Crystal  Functional  Remark  Reaction energy with each species adsorbed separately [eV]
surface reaction CH3CH2CH2_ads → CH3CH2CH_ads + H_ads on single-crystal Ru(10-15)  r²SCAN+rVV10//rev-vdW-DF2  not checked against measurements  -0.18